We ran TM on the point defect Co<sub>Ni</sub> in O1-NiO<sub>2</sub> (on 1 of 18 sublattice sites) and found that its total magnetic moment per cell is 1 Bohr magnetons and its maximum atom-resolved spin moment is 0.773 Bohr magnetons.
We ran HSEsol on the (100) surface of SrAg5In in I-4m2 (7.2 Å film) and found that its calculated band gap is 0.00 eV.
When Ir<sub>4</sub>Cr in I4/m is calculated with DFT-PBEsol (remark: without LO-TO splitting), the highest phonon wavenumber at q = 0 (without LO–TO splitting) is 217 1/cm.
When a neutral Y vacancy (site 1 of 2) in SrY2Te4 in P2/m (28-atom cell) is calculated with DFT-HSE06, the calculated width of the largest electronic gap close to E<sub>F</sub> is 0.655 eV and the calculated E<sub>gap</sub> (HOMO-LUMO) is 0.000 eV.
We ran rVV10 on the point defect Nb<sub>Se</sub> (site 1 of 2) in 3R-InSe (on 1 of 14 sublattice sites) and found that its total magnetic moment per cell is 1 Bohr magnetons and its maximum atom-resolved spin moment is 0.839 Bohr magnetons.
When CuCo<sub>2</sub>Nb in Fm-3m is calculated with PET-OMat-S (machine-learned potential), the G<sub>VRH</sub> is 54.14 GPa, the VRH Young's modulus is 149.0 GPa, the elastic constant C<sub>11</sub> is 220.4 GPa, the elastic constant C<sub>12</sub> is 190.4 GPa, the elastic constant C<sub>44</sub> is 118.1 GPa and the Poisson's ratio from the Hill-averaged bulk and shear moduli is 0.376.
We ran DFT (LDA) on Ni<sub>3</sub>GeTe<sub>2</sub> in P6<sub>3</sub>/mmc and found that its lowest optical phonon frequency at Γ (imaginary shown as negative) is 24.12 1/cm.
When a neutral Br vacancy in YInSnBr6 in P312 (27-atom cell, from the pure elements) is calculated with r2SCAN+rVV10, the E<sub>form</sub> is 3.32 eV.
We ran DFT-HSE06 on the point defect V<sub>Se</sub><sup>0</sup> in a sheet of SiSbSe<sub>3</sub> (supercell size: 30 atoms) and found that its ionisation energy is 5.65 eV.
When Ag substituting for W in WP2 in C2/m (16.7% Ag) is calculated with TM, the density of states within about 0.4 eV of the Fermi energy is 0.351 states/eV per atom.
When the point defect V<sub>Al</sub><sup>0</sup> (next to 2 N) in Al<sub>3</sub>Ga<sub>3</sub>NAs<sub>5</sub> in Pm (supercell size: 24 atoms) is calculated with r2SCAN+SOC, the density of states within about 0.4 eV of the Fermi energy is 0.235 states/eV per atom.
When Pb substituting for Ge in SrRh2SiGe in I4mm (1 in 5) is calculated with GAM (remark: doubtful: it includes the strain energy of another functional's geometry), the substitution energy is 1.66 eV.